First-principles data

* HfZrTiN$_3$ (I4mm): revTPSS density of electronic states g(E) within roughly 0.4 eV on either side of the Fermi level 0.355 states/eV per atom
* VPtNi (Imm2), (110) surface, 10.8 Å film: DFT (PBE) E$_{surf}$ 2.0 J/m²
* Bi$_5$SbTe$_9$ (Cm): r2SCAN+D3(BJ) ΔE$_f$ -0.2 eV atom⁻¹
* SiGe (P3m1), v$_{Si}^{0}$ (next to 3 Ge and 1 Si), 24-atom host supercell, Ge-rich regime: PET-OMat-S (machine-learned potential) formation energy E$_f$ 2.6 eV
* (11-20)-oriented Sn$_2$SiGe$_3$ surface (P3m1), H-terminated 6.4 Å slab: DFT (PBE) z$_{max}$ − z$_{min}$ of the non-H nuclei in the slab 4.378 Å, shortest distance between non-H atoms 2.437 Å
* Si$_3$C$_2$Ge (I-4m2): DFT (r2SCAN) cell volume per atom 13 A^3/atom
* Al$_2$TeSe (R3m), 2D sheet, 2 layers thick: PBE+D3(BJ) (remark: doubtful) electron affinity 4.0 eV
* SrPbSiGeO$_6$ (Pmmm): DFT (PBE) (remark: doubtful: it includes the strain energy of another functional's geometry) excess enthalpy over a mechanical mixture of P4/mmm SrPbGe$_2$O$_6$ and P4/mmm SrPbSi$_2$O$_6$ 2.297 meV/atom